{"compound": "NaU3O8", "space_group": "P-62m", "method": "r2SCAN", "shear elastic modulus [GPa]": 56, "elastic modulus (E) [GPa]": 151}
{"compound": "ScFe15Pt40", "space_group": "P1, no. 1", "method": "r2SCAN", "shear elastic modulus [GPa]": 67, "elastic modulus (E) [GPa]": 183}
{"compound": "SrNb15N20", "space_group": "Cm", "method": "r2SCAN", "shear elastic modulus [GPa]": 120, "elastic modulus (E) [GPa]": 302}
{"compound": "Sc5Sb4Te", "space_group": "Immm, no. 71", "method": "r2SCAN", "shear elastic modulus [GPa]": 43, "elastic modulus (E) [GPa]": 107}
{"compound": "Ni5Al6", "space_group": "P-3m1", "method": "r2SCAN", "shear elastic modulus [GPa]": 80, "elastic modulus (E) [GPa]": 205}
{"compound": "CuMg2InSe4", "space_group": "I-42m, no. 121", "method": "r2SCAN+rVV10", "shear elastic modulus [GPa]": 19, "elastic modulus (E) [GPa]": 51}
{"compound": "HfAl2", "space_group": "Fd-3m, no. 227", "method": "r2SCAN", "shear elastic modulus [GPa]": 107, "elastic modulus (E) [GPa]": 250}
{"compound": "TaCo2B2", "space_group": "I4/mmm", "method": "r2SCAN", "shear elastic modulus [GPa]": 202, "elastic modulus (E) [GPa]": 500}
{"compound": "Na7Al2Sb5", "space_group": "P2_1/m, no. 11", "method": "r2SCAN+rVV10", "shear elastic modulus [GPa]": 18, "elastic modulus (E) [GPa]": 45}
{"compound": "CuZr4Se8", "space_group": "F-43m, no. 216", "method": "r2SCAN", "shear elastic modulus [GPa]": 26, "elastic modulus (E) [GPa]": 67}
{"compound": "Ca4Cu3Zn2P5", "space_group": "P6_3/mmc, no. 194", "method": "r2SCAN+rVV10", "shear elastic modulus [GPa]": 56, "elastic modulus (E) [GPa]": 137}
{"compound": "Sc2PdGe", "space_group": "P2_1/m, no. 11", "method": "r2SCAN", "shear elastic modulus [GPa]": 53, "elastic modulus (E) [GPa]": 135}
{"compound": "La11Au12Bi16As", "space_group": "P1, no. 1", "method": "PBEsol", "shear elastic modulus [GPa]": 35, "elastic modulus (E) [GPa]": 90}
{"compound": "ScAsS", "space_group": "Pnma, no. 62", "method": "r2SCAN", "shear elastic modulus [GPa]": 40, "elastic modulus (E) [GPa]": 97}
{"compound": "Y5SbTe4", "space_group": "I4/m, no. 87", "method": "PBEsol", "shear elastic modulus [GPa]": 28, "elastic modulus (E) [GPa]": 74}
{"compound": "ThIr2", "space_group": "Fd-3m, no. 227", "method": "r2SCAN", "shear elastic modulus [GPa]": 81, "elastic modulus (E) [GPa]": 215}